Computed values

Compound, Space group, System, Method, Volume [Å³ per atom]
Hf₃O₁₀Sr₄, I4/mmm, under biaxial strain of -1% in the (110) plane, GGA-PBEsol, 14.1
AgGaGeSe4, I-4, -, GAM, 28.3